{"compound": "densified amorphous SiO2", "system": "one CH4 molecule, at one cell's bottleneck, in a ring of 8 Si and 8 O atoms, centred 1.65 Å from the nearest atom of the undisturbed glass, closest contact H to O 1.94 Å, at the transition state", "method": "r²SCAN+rVV10", "remark": "the glass is a bond-switching model", "maximum guest harmonic frequency in the frozen-host approximation [cm-1]": 3340, "2nd highest harmonic frequency of the guest (host atoms fixed) [cm-1]": 3250, "3rd highest harmonic frequency of the guest (host atoms fixed) [cm-1]": 3220, "harmonic wavenumber ν̃ of the 4th highest guest mode in a rigid glass matrix [cm-1]": 3090, "harmonic wavenumber ν̃ of the 5th highest guest mode in a rigid glass matrix [cm-1]": 1630, "harmonic wavenumber ν̃ of the 6th highest guest mode in a rigid glass matrix [cm-1]": 1590}
{"compound": "carbon-doped oxide (SiCOH) with two CH3 for every three Si (amorphous Si₂₇C₁₈O₄₅H₅₄ model)", "system": "one Ar atom, single-cell bottleneck, center-to-nearest-atom distance 1.71 Å in the pristine glass, closest approach 2.58 Å between Ar and H, evaluated at the transition state", "method": "r²SCAN+rVV10", "remark": "the glass is a bond-switching model", "maximum guest harmonic frequency in the frozen-host approximation [cm-1]": 90, "2nd highest harmonic frequency of the guest (host atoms fixed) [cm-1]": 60}